Simulation summary

Crystal; Symmetry; Method; V/N [Å3/atom]
Al₂MnSb₂Te₂Zn; R3m, #160; r²SCAN+rVV10; 29.4
TiTaRe2; Fm-3m; r2SCAN meta-GGA; 15.6
IrNaSe₂; R3̄m, #166; r²SCAN+rVV10; 20.1
Cu₃GaSe₄Ti; P4̄3m, #215; HSE06 hybrid DFT; 23.6